DFT results

LAK on r2SCAN geometries predicts that an In atom (bonded to 6 O; 3.66 Å from the defect) at interstitial H (charge -1; as H on metal; nearest metals Ga at 1.6 Å, Zn at 2.0 Å, Ga at 2.6 Å, Zn at 3.1 Å and In at 3.2 Å) in amorphous InGaZnO4 of low density (5.53 g/cm³) (remark: such values missed their lab check, which had only other elements; a learned potential made the glass; usually not the lowest form at this charge) has an indium-115 quadrupolar coupling C_Q of -168 MHz.